Simulation summary

We ran LAK on r2SCAN geometries on an O atom (bonded to 1 In, 1 Ga and 1 Zn at 1.85 to 2.03 Å) in amorphous In-Ga-Zn oxide (In:Ga:Zn = 3:2:1) (defect-free, quenched sample 6) (remark: such values missed their lab check; a learned potential made the glass) and found that its ¹⁷O quadrupole coupling C_Q (eQV_zz/h) is 5.11 MHz.